A substitutional Cl atom (Cl$_{\mathrm{Te}}$) in tellurium-I was studied in DD-RSH-CAM (remark: an unsure finite-size correction; spin-orbit coupling matters here, and is left out; a charge may not be stable; this method missed its lab check), where its transition level below conduction band (+1/0) equals 0.13 eV and its transition level below conduction band (0/-1) equals 0.10 eV.
Within HSE06 (relaxed in HSE06), an interstitial O2 molecule in amorphous Ga-Zn oxide (Ga:Zn = 5:1) (at a site beside a void where it rests at charge 0 as a triplet O2 molecule, with O bonded to no metal, and O bonded to no metal) (remark: a learned potential made the glass; not checked against measurements, and a related check on crystals missed; one site in one model) is found to have a transition level below conduction band (0/-2) of 1.21 eV and a transition level below conduction band (0/-1) of 1.54 eV.
O interstitial in amorphous In-Ga-Zn-O (In:Ga:Zn = 3:1:1) (site hosting a peroxo group at defect charge 0, one O having Zn and In neighbors at 1.99 and 2.18 Å respectively, its partner three In at 2.15, 2.24 and 2.64 Å) was studied in DD-PBE0 (remark: a learned potential made the glass; not checked against measurements, and a related check on crystals missed; a single hole may be bound too weakly; one site in one model), where its transition level below conduction band (0/-1) equals 0.28 eV and its transition level above valence band (0/-1) equals 2.69 eV.
O interstitial in amorphous In-Ga-Zn-O (In:Ga:Zn = 10:1:1) (site where the 0 charge state forms a peroxide anion, each O coordinated to two In, at 2.17 and 2.21 Å for one O and 2.16 and 2.24 Å for the other) was studied in DD-PBE0 (remark: a learned potential made the glass; not checked against measurements, and a related check on crystals missed; a single hole may be bound too weakly; one site in one model), where its transition level below conduction band (-1/-2) equals 1.12 eV and its transition level above valence band (-1/-2) equals 1.60 eV.